DFT results

As1 La2 Te1 [R3m, no. 160] | r²SCAN+SOC | DOS within ~0.2 eV of EF 0.653 states/eV per atom | ⟨vF⟩ 3.111 10⁵ m/s
Ge1 Sb1 Zr1 [P4/nmm, no. 129] | r2SCAN | DOS within ~0.2 eV of EF 0.319 states/eV per atom
Ga1 Ni1 Ru1 Zr1 [F-43m, no. 216] | r2SCAN | DOS within ~0.2 eV of EF 0.700 states/eV per atom | ⟨vF⟩ 3.606 10⁵ m/s | orientationally averaged unscreened plasma frequency 4.355 eV | directionally averaged resistivity–mean free path product 10.23 10⁻¹⁶ Ω m²
Ba1 Cu1 Sn1 [P4/nmm, no. 129] | r2SCAN | DOS within ~0.2 eV of EF 0.574 states/eV per atom | orientationally averaged unscreened plasma frequency 3.436 eV | bare in-plane plasma frequency ωp,ab 4.170 eV | c-axis Drude plasma frequency 0.802 eV | directionally averaged resistivity–mean free path product 20.05 10⁻¹⁶ Ω m² | resistivity–mean free path product in the basal plane 13.64 10⁻¹⁶ Ω m²
Si2 Sr1 [P63mc, no. 186] | HSE06 | DOS within ~0.2 eV of EF 0.102 states/eV per atom
Ge2 La1 Mn1 Pd1 [I-4m2, no. 119], -1% biaxial strain in the (110) plane | HSE06 | DOS within ~0.2 eV of EF 0.238 states/eV per atom | spin polarization near the Fermi level 14.56 % | max. atomic spin moment ms 4.272 μB | E(ε) − E(0) 2.386 meV atom⁻¹ | half-trace of the in-plane stress tensor (compression negative) -1.824 GPa
NbNiPt [C2/c] | LDA | DOS within ~0.2 eV of EF 0.713 states/eV per atom
L12 FePt3 [Pm-3m, no. 221], -0.8% biaxial strain in the (001) plane | MVS (remark: not the ground state) | DOS within ~0.2 eV of EF 0.600 states/eV per atom | ⟨vF⟩ 4.499 10⁵ m/s | spin polarization near the Fermi level -54.57 % | max. atomic spin moment ms 3.507 μB [lab value: unstrained FePt3 (Pm-3m): ordered moment = 3.3 μB (for Fe)]
La2CuGa [Pmm2] | mBEEF | DOS within ~0.2 eV of EF 0.697 states/eV per atom | ⟨vF⟩ 3.186 10⁵ m/s
Cu1 Hf4 Zn1 [P4/mmm, no. 123] | r2SCAN | DOS within ~0.2 eV of EF 0.603 states/eV per atom | orientationally averaged unscreened plasma frequency 3.439 eV | bare in-plane plasma frequency ωp,ab 3.822 eV | c-axis Drude plasma frequency 2.502 eV | directionally averaged resistivity–mean free path product 17.41 10⁻¹⁶ Ω m² | resistivity–mean free path product in the basal plane 14.23 10⁻¹⁶ Ω m²
TaMn4Ru [F-43m], -2% biaxial strain in the (111) plane | HISS | DOS within ~0.2 eV of EF 0.483 states/eV per atom | E(ε) − E(0) 16.58 meV atom⁻¹ | half-trace of the in-plane stress tensor (compression negative) -11.24 GPa
Mg2Cd [C2/c], on the lattice of Mg2Rh | r2SCAN | DOS within ~0.2 eV of EF 0.267 states/eV per atom | orientationally averaged unscreened plasma frequency 7.162 eV | directionally averaged resistivity–mean free path product 11.22 10⁻¹⁶ Ω m²
Mg2 N4 Ta1 V1 [P2/m, no. 10] | PBEsol+SOC | DOS within ~0.2 eV of EF 0.360 states/eV per atom | max. atomic spin moment ms 1.183 μB | largest absolute orbital contribution to an atom's magnetic moment 0.023 μB
Zr4CN [Cmmm], -1% biaxial strain in the (010) plane | TPSS | DOS within ~0.2 eV of EF 0.620 states/eV per atom | E(ε) − E(0) 4.004 meV atom⁻¹ | half-trace of the in-plane stress tensor (compression negative) -3.766 GPa
Pd1 Pt1 Se4 [C2/m, no. 12], +0.75% biaxial strain in the (100) plane | HSE06+D3(BJ) | DOS within ~0.2 eV of EF 0.218 states/eV per atom | E(ε) − E(0) 1.333 meV atom⁻¹ | half-trace of the in-plane stress tensor (compression negative) 1.517 GPa
HfTiRuZn [I4/mmm] | PBEsol | DOS within ~0.2 eV of EF 0.397 states/eV per atom | polycrystalline shear modulus in the Voigt-Reuss-Hill approximation 73.38 GPa | polycrystalline Young's modulus (Hill) 191.2 GPa | elastic modulus C11 283.0 GPa | elastic modulus C12 109.5 GPa | elastic modulus C13 124.2 GPa